Simulation summary

[r²SCAN+rVV10] CsHoZnSe3 [Cmcm]: shear modulus of elasticity = 20.0 GPa, E = 49.0 GPa, Poisson's ratio σ = 0.23, density = 5.67 g/cc, K = 28.5 GPa, universal anisotropic index = 1.1 [observed: density 5.604 g/cm³ (orthorhombic, 153 K, X-ray density from lattice parameters)]
[r2SCAN] Ag7Te6F31 [P1, #1]: avg. Bader vol. (Ag) = 19.6 Å^3, avg. Bader vol. (Te) = 15.1 Å^3, avg. Bader vol. (F) = 13.7 Å^3
[r²SCAN+rVV10] C15H11ClO4 [P21]: avg. Bader vol. (C) = 9.7 Å^3, avg. Bader vol. (H) = 5.6 Å^3, avg. Bader vol. (O) = 16.4 Å^3, avg. Bader vol. (Cl) = 31.1 Å^3
[r2SCAN] CsV3O8 (cesium trivanadate) [P2_1/m, #11]: hole mass along the b-axis = 6.1 mₑ, a-axis hole effective mass = 6.2 mₑ
[r2SCAN] Ca3Ni2Ga3 [Cmcm]: imaginary dielectric function ε2 (interband only) at 0.5 eV = 99, imaginary dielectric function ε2 (interband only) at 0.75 eV = 56, imaginary dielectric function ε2 (interband only) at 1 eV = 34, imaginary dielectric function ε2 (interband only) at 1.25 eV = 23, imaginary dielectric function ε2 (interband only) at 1.5 eV = 16, imaginary dielectric function ε2 (interband only) at 2 eV = 14
[r2SCAN] ZnAs (zinc monoarsenide) [Cm, #8]: minimum Zn–As interatomic distance = 2.41 Å
[r2SCAN] KNiPuS3 [Cmcm, #63]: avg. Bader vol. (K) = 21.3 Å^3, avg. Bader vol. (Ni) = 12.9 Å^3, avg. Bader vol. (Pu) = 18.8 Å^3, avg. Bader vol. (S) = 29.5 Å^3
[r2SCAN] ordered Ge0.3125Si0.6875 [Cm, #8]: electron DOS mass mde = 1.2 mₑ, effective density of states at the conduction band edge at room temperature = 3.3e+19 cm⁻³, CB1–CB2 separation = 0.02 eV, hole effective mass = 0.29 mₑ, hole DOS mass mdh = 0.59 mₑ, effective density of states for holes at room temperature = 1.1e+19 cm⁻³
[r2SCAN] PdPtF5 [C2/c, #15]: Pd-site μ_spin magnitude (incl. SOC) = 1.01 Bohr magnetons
[r2SCAN] Sc2RhAl8 [P4/mmm, #123]: electronic density of states at the Fermi level N(EF) = 0.29 per eV per atom
[r²SCAN+rVV10] C14H18Cl2N2PdS2 [P21/c]: energy spacing of the two uppermost valence bands = 0.00 eV
[HSE06] BaAs2Te2Se6 [P-1, #2]: calculated lowest direct bandgap = 1.35 eV, calculated Eg (with SOC) = 1.07 eV, calculated minimum direct band gap with spin-orbit coupling = 1.33 eV
[r2SCAN] InTi5S8 [C2/m, #12]: calculated E_gap = 0.00 eV
[r²SCAN+rVV10] IrVTe4 [Cm, #8]: worst-axis resistivity scaling figure of merit ρ0 × λ = 99.7 ×10⁻¹⁶ Ω m²
[r²SCAN+U] SrCe2O4 [Pnma, #62]: valence band edge splitting ΔEv between spin channels = 3.08 eV, absolute difference between majority- and minority-spin CBM energies = 0.16 eV
[r2SCAN] Sc6CoBi2 [P-62m, #189]: compression modulus = 72 GPa